Simulation summary

Sc₅YP₆ (C2/m, monoclinic), (010) slab, 11.3 Å slab by r²SCAN → DOS within ~0.2 eV of EF 0.191 states/eV per atom
Sn₆Ru₄Y (I-42m, tetragonal), (001) slab, 14.7 Å slab by BEEF-vdW → DOS within ~0.2 eV of EF 0.493 states/eV per atom
CoCuIn3 (P3m1), (11-20) surface, 6.6 Å film by r²SCAN (remark: doubtful) → DOS within ~0.2 eV of EF 0.590 states/eV per atom
Pd₂YGe₂ (I4/mmm, tetragonal), (100) slab, 6.3 Å slab by HSE → DOS within ~0.2 eV of EF 0.647 states/eV per atom